Crystal & Symmetry & Functional & Remark & Electron effective mass [m_e] \\
\hline
trigonal ordered Mg0.25Hg0.25Zn0.5Se & P3m1 & LDA & - & 0.05 \\
tetragonal Li4HfS4 & I-42m & GGA-PBEsol & - & 0.69 \\
tetragonal KHgF & P4/nmm & r²SCAN & - & 0.38 \\
orthorhombic PbHg2ZnTe4 & Pmm2 & HSE & - & 0.18 \\
orthorhombic LaAuOS & Cmme & LDA & - & 0.28 \\
Sr6Te3S2Se & C2 & GGA-PBEsol & doubtful & 0.37 \\
tetragonal ordered Mg0.25Hg0.75S & P-4m2 & HLE17 & - & 0.15 \\
monoclinic ordered La2Ti2Si0.5Ge0.5O9 & Cm & r²SCAN & doubtful & 2.34 \\
monoclinic Rb2CAs2 & C2/m & GGA-PBEsol & doubtful & 1.03 \\
AgCd2AlTe4 & I-42m & r2SCAN+D3(BJ)-ATM & - & 0.12 \\
Na3Ag2AuF6 & C2/m & GGA-PBEsol & - & 1.00 \\
tetragonal Ca2ScTaO6 & P4/mmm & r²SCAN & - & 0.62 \\
monoclinic ordered AuGaS1.5Se0.5 & C2 & GAM & - & 0.38 \\
rhombohedral Mg3Sb2O8 & R-3m & BLYP & - & 0.31 \\
trigonal BaLuO6Br & P312 & GGA-PBEsol & - & 0.63 \\
monoclinic Pb2Sn3HgS6 & Cm & HSE & - & 0.25 \\
Mg2TaN3 & C2/c & optB86b-vdW & - & 0.60 \\
Sc2GaAlN4 & I-4 & AM05 & - & 1.63 \\
monoclinic Sr2YAgS4 & P2/m & HSE & - & 0.47 \\
trigonal YTlGeI6 & P312 & HSE & - & 0.73 \\
monoclinic NaPS2 & C2/c & GGA-PBEsol & - & 0.43 \\
triclinic ZnAlCl4 & P-1 & optB88-vdW & - & 0.70 \\
tetragonal MgTl2SiTe4 & I-42m & AM05 & - & 0.35 \\
Mg3BiClI2 & Pm & LMBJ & - & 0.30 \\